With r²SCAN+rVV10//rev-vdW-DF2, we obtain for the reaction CHCHCHCH* → CHCHCHC* + H* on Ru(0001) (remark: the same calculation in rev-vdW-DF2 missed its lab check) an activation barrier relative to the adsorbed reactant of 0.23 eV.